Calculated properties

Compound, System, Method, Remark, Nuclear quadrupole coupling constant C_Q of ¹⁷O [MHz], Electric field gradient asymmetry parameter
"In-Ga-Zn oxide (amorphous, 2:1:2 metal atomic ratio)", "O atom (bonded to 2 In and 2 Zn; to 2 In and 1 Zn without the defect; 2.98 Å from the defect) at an O vacancy with one H 3.2 Å away (charge -1; as H on metal; the missing O was bonded to 1 In, 1 Ga and 2 Zn; the metals nearest to the vacant site are Ga at 1.5 Å, In at 1.9 Å, Zn at 2.2 Å, In at 3.0 Å and In at 3.6 Å)", DFT-r2SCAN, "such values missed their lab check; a learned potential made the glass; metals trap two of the electrons, and in HSE06 such forms are almost never as stable as charge +1", -2.54, 0.15